{"compound": "Ba₂LaBiO₆", "space_group": "P2₁/c, monoclinic", "method": "r2SCAN", "electrons per atom (filled shells, Ba 5p)": 5.9, "band centre from the valence band top (filled shells, Ba 5p) [eV]": -10.54, "electrons per atom (filled shells, La 5d)": 1.3, "band centre from the valence band top (filled shells, La 5d) [eV]": -1.89, "electrons per atom (filled shells, La 4f)": 0.3, "band centre from the valence band top (filled shells, La 4f) [eV]": -0.92}